Compound; Symmetry; Theory; Formation energy [eV per atom]
tetragonal CuAgV2; No. 99; AM05; 0.21
TiPtIn; P63/mmc; HSE06; -0.68
LaRhIn5; P4/mmm; SCAN; -0.61
rhombohedral In4C3; No. 166; BLYP; 0.92
orthorhombic Zn4AuCuLa2Ge2; No. 38; PBEsol; -0.54
tetragonal PbCdN2; No. 122; HSE06; 0.74
NiCuAl; Imma; PBEsol; -0.10
tetragonal YGe2NbO8; No. 82; PBEsol; -2.42